DFT (r2SCAN) gives migration of the F interstitial in Os (osmium) (P6₃/mmc) (highest TS for [001] diffusion, F–Os coordination number 6) a shortest F-Os distance of 2.15 Å, a distance of F from the nearest ideal Os site of 1.92 Å and a length of F's hop of 0.85 Å.